Simulation summary

* Co_i in amorphous As₂Se₃, cell average, taking the minimum-energy configuration from each cell: r2SCAN+rVV10 on r2SCAN geometries (remark: not checked against measurements; a learned potential made the glass; the guest binds to a flaw of the glass in some cells; charge or spin leaves the guest in some cells; inside a band) transition level above valence band (+3/+2) -0.21 eV
* monoclinic HfO2 (P21/c), Ca on Hf's site next to Ta on Hf's site, charge -1, atom: O with 1 Ta at 1.96 Å, 1 Hf at 2.01 Å and 1 Ca at 2.21 Å, 2.0 Å from the defect: HSE06 ΔSCF on r2SCAN geometries (remark: such values missed their lab check) core-level O 1s binding-energy shift (relative to the same site in the perfect crystal) -0.28 eV, core-level O 1s binding-energy shift (relative to the mean over O's sites in the perfect crystal) -0.54 eV
* initially clean β-Si₃N₄(101̄0) with 13.6 H/nm² adsorbed, 1.32 nm² surface cell: HSE06//r2SCAN+rVV10 (remark: a rebuilt layer, which a real surface needn't reach) shift of the vacuum level from the unmodified surface (against the potential deep in the slab) -1.77 eV
* initially bare cubic TaN(100), then modified (N replaced by O: 5.2 per nm²), recoil ejection of N from the surface, N atom 2.38 Å below the topmost atom, with 4 N-Ta bonds to the surface, 11.41 eV recoil along the outward surface normal, 0.77 nm² cell, 0 K, single trajectory: r2SCAN molecular dynamics kinetic energy of the N along the normal (at 54.76 fs) 0.90 eV, kinetic energy of the N along the normal (at 70.9 fs) 0.78 eV, kinetic energy of the N along the normal (at 85.61 fs) 0.74 eV, kinetic energy of the N along the normal (at 102.33 fs) 0.71 eV
* Si(001)-2×1 with all other surface sites capped by H, band of the rock of GeH3 bonded to Ge (2 modes per cell) at the reacting site after the step Ge2H6(g) → Ge2H5* + H* (at the two atoms of one dimer (bare Ge and bare Ge)), cell area 2.4 nm²: r2SCAN+rVV10 (remark: the product may have lower forms) harmonic wavenumber of the band's lowest mode 448 cm-1, harmonic wavenumber of the band's highest mode 471 cm-1, harmonic wavenumber (as seen by a field normal to the surface) 471 cm-1, harmonic wavenumber (as seen by a field parallel to the surface) 453 cm-1
* Mo (Im-3m), ordered alloy with La on 1 of 16 Mo sites, neutral Mo15La cell of symmetry Pm-3m, in tension along [100], other stresses relaxed: r2SCAN true tensile stress (at 10.5% tensile strain) 24.0 GPa, true tensile stress (at 11.2% tensile strain) 23.8 GPa, true tensile stress (at 11.9% tensile strain) 23.6 GPa, true tensile stress (at 12.5% tensile strain) 23.0 GPa
* amorphous Ga-Zn oxide (Ga:Zn = 1:1), Ga atom (bonded to 4 O; 3.72 Å from the defect) at interstitial H (charge +1; as a hydroxyl; nearest metals Ga at 2.4 Å, Zn at 2.4 Å, Ga at 2.7 Å, Ga at 2.7 Å and Zn at 2.9 Å): r2SCAN (remark: not checked against measurements; a learned potential made the glass; includes a lasting rearrangement of the glass; without the cell's charged background, about 0.2 eV higher per unit of positive charge; with the core hole its sign may differ) initial-state Ga 1s binding-energy shift (relative to its element's mean in the defect-free film) 0.16 eV, initial-state Ga 1s binding-energy shift (relative to the same atom without the defect) 0.04 eV
* the reaction CH2NCHCH* → CHCHN* + CH2* on Al-terminated Ni2Al3(10-11): RPBE//rev-vdW-DF2 (remark: not checked against measurements) reaction energy (each species adsorbed separately) -0.80 eV
* ordered In₀.₂₅Al₀.₇₅P (P4̄3m), vanadium substituting for Al, alloy with ordered site occupancies: HSE06 (remark: this method missed its lab check on levels) emission width at 300 K (hole capture at charge -1) 0.25 eV
* O vacancy in the vicinity of the a-SiO₂/a-HfO₂ interface, 1.4 Å into the amorphous SiO2 from interface 2, total charge +1, reaction: H in the O vacancy → the vacancy + H on a nearby anion: r2SCAN (remark: one path at one site in one model; an end point may not be fully relaxed; may include a change elsewhere in the stack; more than one step, with one saddle converged; the reactants have a lower arrangement; not checked against measurements) forward barrier 3.08 eV
* bilayer of ZrSSe (S-Zr-Se from the bottom) in AbC AcB stacking, stacking notation starts at the bottom, capitals mark anions: HSE06 on r2SCAN+rVV10 geometries (remark: not checked against measurements) computed band gap 1.41 eV
* surface reaction NbI₅_ad → NbI₄_ad + I_ad on Si-terminated NbSi₂(101̄2) in the presence of 9.8 coadsorbed H per nm², surface cell area 1.53 nm²: rev-vdW-DF2 (remark: this method missed its lab check on clean surfaces' barriers; the surface itself rearranges; the layer rearranges into a higher form than its reference, and a lower one may exist) activation barrier from the adsorbed reactant 0.23 eV, energy of the transition state less that on the clean surface, both relative to the gas 1.33 eV
* hexagonal GeO₂, (P_Ge + N_O) complex, lowest-energy configuration for each charge state: HSE06 (remark: the pair may not be bound; the supercell may bias an open shell's anisotropy; not checked against measurements) transition level above the valence band top at a hydrostatic volume change of -1.5% (+1/0) 2.013 eV, transition level above the valence band top at a hydrostatic volume change of +1.5% (+1/0) 2.007 eV, transition level above the valence band top at -2% biaxial strain in the (001) plane (+1/0) 2.016 eV, transition level above the valence band top at +2% biaxial strain in the (001) plane (+1/0) 1.984 eV, transition level above the valence band top at -1% strain under uniaxial stress along [100] in the most favourable orientation (+1/0) 2.015 eV, transition level above the valence band top at +1% strain under uniaxial stress along [100] in the most favourable orientation (+1/0) 2.004 eV
* the gas-phase dissociative ionization e⁻ + Co(SiCl3)(CO) → Co(CO) + SiCl3⁺ + 2 e⁻: CCSD(T)//ωB97X-D3(BJ) (remark: not checked against measurements) thermochemical threshold energy at 0 K 10.83 eV
* rearranged amorphous SiO₂ with F, one impact of a neutral 5 eV O atom, 0° off-normal, 0 K slab, initial line of flight 0.56 Å from F (z = 1.4 Å) and 0.92 Å from Si (z = 2.3 Å), depth z positive into the slab from the outermost host atom: r2SCAN molecular dynamics (remark: the total energy wasn't well conserved; one trajectory, not a mean; a learned potential made the glass) kinetic energy of the slab (at 1.2 fs) 0.00 eV, kinetic energy of the slab (at 9.3 fs) 0.00 eV, kinetic energy of the slab (at 17.8 fs) 0.14 eV, kinetic energy of the slab (at 32.7 fs) 1.60 eV, kinetic energy of the slab (at 47.7 fs) 1.61 eV, kinetic energy of the slab (at 64 fs) 0.99 eV
* theta-Al2O3 (C2/m), vacancy of Al, on the Al site with 4 O neighbours at a mean 1.77 Å, net spin 2 μB at charge +1 and 3 μB at charge 0: r2SCAN (remark: the spin is unsure; one charge would lose its carrier to a band) mass-weighted displacement ΔQ between the charge states (+1/0) 5.69 amu^½ Å, largest displacement of an atom between the charge states (+1/0) 0.88 Å